DFT results

According to HSE06 ΔSCF on r2SCAN+rVV10 geometries, a surface Hf atom (bonded to 4 O and 4 F; 2.4 Å below the adsorbate-free surface's top heavy atom) beside reacted AlMe3 (split into CH3Al (on F) and C2H6 (with no bond to the surface)) on fluorinated m-HfO2(-111) at a coverage of 18.3 F atoms nm⁻² (0.76 nm⁻² coverage) (remark: its lab check passed, but had no case like this; the surface is metastable, as it has a lower form; its calibration, in a metal, may not carry over; other products may be lower; less sure, as electrons probably drifted into a level that the hole pulls down; less sure for a transition metal in a compound) has a Hf 4f7/2 core ionization energy (relative to the vacuum level of the surface with no adsorbate, calibrated using one experimental peak) of 22.88 eV.